First-principles data

[DFT-r2SCAN] CaAl2Ge2 (P-3m1, no. 164): E_form = -0.48 eV/atom